compound & theory & remark & activation energy E_a (reference: reactants adsorbed separately) [eV] \\
\hline
*CH3C(C)C(CH2)CH3 + *O → *CH3C(CH2)C(C)CH2 + *OH on Ru(10-15) & optB88-vdW//rev-vdW-DF2 & the same calculation in rev-vdW-DF2 missed its lab check & 1.30 \\